Simulation summary

BaPt4Si12 (Im-3) by DFT (r2SCAN) → mean Bader basin volume (Ba) 22.3 Å³, mean Bader basin volume (Pt) 23.7 Å³, mean Bader basin volume (Si) 15.2 Å³
Sc(TeO3)Cl (Pnma) by DFT (r2SCAN) → mean Bader basin volume (Sc) 8.8 Å³, mean Bader basin volume (Te) 20.0 Å³, mean Bader basin volume (Cl) 30.6 Å³, mean Bader basin volume (O) 14.9 Å³